Relaxed structures from a DFT study of HfB2 (P6/mmm); AlB2-type structure, in tension along [10-10]

They can include metastable forms, forms that only their symmetry keeps from distorting, and reference structures, such as a clean host or a free molecule. Many lattices were held, and may come from another functional.

The crystal (HfB2), relaxed in r2SCAN with its tensile strain held at 1% and its other strains free:
{"group": "Cmmm", "cell": {"a": 3.135, "b": 5.486, "c": 3.474}, "sites": [["B", "4j", 0, 0.3332, 0.5], ["Hf", "2a", 0, 0, 0]]}

The crystal (HfB2), relaxed in r2SCAN with its tensile strain held at 2.5% and its other strains free:
{"group": "Cmmm", "cell": {"a": 3.132, "b": 5.568, "c": 3.461}, "sites": [["B", "4j", 0, 0.3327, 0.5], ["Hf", "2a", 0, 0, 0]]}

The crystal (HfB2), relaxed in r2SCAN with its tensile strain held at 5% and its other strains free:
{"group": "Cmmm", "cell": {"a": 3.127, "b": 5.704, "c": 3.44}, "sites": [["B", "4j", 0, 0.3313, 0.5], ["Hf", "2a", 0, 0, 0]]}

The crystal (HfB2), relaxed in r2SCAN with its tensile strain held at 7.5% and its other strains free:
{"group": "Cmmm", "cell": {"a": 3.122, "b": 5.839, "c": 3.414}, "sites": [["B", "4j", 0, 0.3282, 0.5], ["Hf", "2a", 0, 0, 0]]}

The crystal (HfB2), relaxed in r2SCAN with its tensile strain held at 10% and its other strains free:
{"group": "Cmmm", "cell": {"a": 3.113, "b": 5.975, "c": 3.387}, "sites": [["B", "4j", 0, 0.3234, 0.5], ["Hf", "2a", 0, 0, 0]]}

The crystal (HfB2), relaxed in r2SCAN with its tensile strain held at 12.5% and its other strains free:
{"group": "Cmmm", "cell": {"a": 3.103, "b": 6.111, "c": 3.36}, "sites": [["B", "4j", 0, 0.3174, 0.5], ["Hf", "2a", 0, 0, 0]]}

The crystal (HfB2), relaxed in r2SCAN with its tensile strain held at 15% and its other strains free:
{"group": "Cmmm", "cell": {"a": 3.095, "b": 6.247, "c": 3.33}, "sites": [["B", "4j", 0, 0.3117, 0.5], ["Hf", "2a", 0, 0, 0]]}

The crystal (HfB2), relaxed in r2SCAN with its tensile strain held at 13.75% and its other strains free:
{"group": "Cmmm", "cell": {"a": 3.099, "b": 6.179, "c": 3.344}, "sites": [["B", "4j", 0, 0.3145, 0.5], ["Hf", "2a", 0, 0, 0]]}

The crystal (HfB2), relaxed in r2SCAN with its tensile strain held at 11.31% and its other strains free:
{"group": "Cmmm", "cell": {"a": 3.108, "b": 6.046, "c": 3.372}, "sites": [["B", "4j", 0, 0.3203, 0.5], ["Hf", "2a", 0, 0, 0]]}

The crystal (HfB2), relaxed in PBEsol with its tensile strain held at 1% and its other strains free:
{"group": "Cmmm", "cell": {"a": 3.127, "b": 5.473, "c": 3.445}, "sites": [["B", "4j", 0, 0.3333, 0.5], ["Hf", "2a", 0, 0, 0]]}

The crystal (HfB2), relaxed in PBEsol with its tensile strain held at 2.5% and its other strains free:
{"group": "Cmmm", "cell": {"a": 3.124, "b": 5.554, "c": 3.432}, "sites": [["B", "4j", 0, 0.3329, 0.5], ["Hf", "2a", 0, 0, 0]]}

The crystal (HfB2), relaxed in PBEsol with its tensile strain held at 5% and its other strains free:
{"group": "Cmmm", "cell": {"a": 3.121, "b": 5.69, "c": 3.41}, "sites": [["B", "4j", 0, 0.3317, 0.5], ["Hf", "2a", 0, 0, 0]]}

The crystal (HfB2), relaxed in PBEsol with its tensile strain held at 7.5% and its other strains free:
{"group": "Cmmm", "cell": {"a": 3.115, "b": 5.825, "c": 3.385}, "sites": [["B", "4j", 0, 0.329, 0.5], ["Hf", "2a", 0, 0, 0]]}

The crystal (HfB2), relaxed in PBEsol with its tensile strain held at 10% and its other strains free:
{"group": "Cmmm", "cell": {"a": 3.109, "b": 5.961, "c": 3.355}, "sites": [["B", "4j", 0, 0.3247, 0.5], ["Hf", "2a", 0, 0, 0]]}

The crystal (HfB2), relaxed in PBEsol with its tensile strain held at 15% and its other strains free:
{"group": "Cmmm", "cell": {"a": 3.092, "b": 6.232, "c": 3.299}, "sites": [["B", "4j", 0, 0.3141, 0.5], ["Hf", "2a", 0, 0, 0]]}

The crystal (HfB2), relaxed in PBEsol with its tensile strain held at 12.5% and its other strains free:
{"group": "Cmmm", "cell": {"a": 3.1, "b": 6.096, "c": 3.329}, "sites": [["B", "4j", 0, 0.3196, 0.5], ["Hf", "2a", 0, 0, 0]]}

The crystal (HfB2), relaxed in RPBE with its tensile strain held at 1% and its other strains free:
{"group": "Cmmm", "cell": {"a": 3.161, "b": 5.532, "c": 3.504}, "sites": [["B", "4j", 0, 0.3332, 0.5], ["Hf", "2a", 0, 0, 0]]}

The crystal (HfB2), relaxed in RPBE with its tensile strain held at 2.5% and its other strains free:
{"group": "Cmmm", "cell": {"a": 3.158, "b": 5.615, "c": 3.492}, "sites": [["B", "4j", 0, 0.3328, 0.5], ["Hf", "2a", 0, 0, 0]]}

The crystal (HfB2), relaxed in RPBE with its tensile strain held at 5% and its other strains free:
{"group": "Cmmm", "cell": {"a": 3.152, "b": 5.752, "c": 3.471}, "sites": [["B", "4j", 0, 0.3315, 0.5], ["Hf", "2a", 0, 0, 0]]}

The crystal (HfB2), relaxed in RPBE with its tensile strain held at 7.5% and its other strains free:
{"group": "Cmmm", "cell": {"a": 3.147, "b": 5.888, "c": 3.445}, "sites": [["B", "4j", 0, 0.3284, 0.5], ["Hf", "2a", 0, 0, 0]]}

The crystal (HfB2), relaxed in RPBE with its tensile strain held at 10% and its other strains free:
{"group": "Cmmm", "cell": {"a": 3.138, "b": 6.025, "c": 3.417}, "sites": [["B", "4j", 0, 0.3237, 0.5], ["Hf", "2a", 0, 0, 0]]}

The crystal (HfB2), relaxed in RPBE with its tensile strain held at 12.5% and its other strains free:
{"group": "Cmmm", "cell": {"a": 3.129, "b": 6.162, "c": 3.389}, "sites": [["B", "4j", 0, 0.3176, 0.5], ["Hf", "2a", 0, 0, 0]]}

The crystal (HfB2), relaxed in RPBE with its tensile strain held at 15% and its other strains free:
{"group": "Cmmm", "cell": {"a": 3.121, "b": 6.299, "c": 3.358}, "sites": [["B", "4j", 0, 0.3121, 0.5], ["Hf", "2a", 0, 0, 0]]}

The crystal (HfB2), relaxed in RPBE with its tensile strain held at 8.75% and its other strains free:
{"group": "Cmmm", "cell": {"a": 3.143, "b": 5.957, "c": 3.43}, "sites": [["B", "4j", 0, 0.326, 0.5], ["Hf", "2a", 0, 0, 0]]}

The crystal (HfB2), relaxed in RPBE with its tensile strain held at 11.19% and its other strains free:
{"group": "Cmmm", "cell": {"a": 3.134, "b": 6.091, "c": 3.403}, "sites": [["B", "4j", 0, 0.3209, 0.5], ["Hf", "2a", 0, 0, 0]]}
